trigonal Mg2CdZnS4 (P3m1, no. 156), ε_biax = -1.2% in the (0001) plane
functional: TASK
calculated band gap: 3.5 eV

ThCuPO (P4/nmm)
functional: GAM
volume: 16 Å³ per atom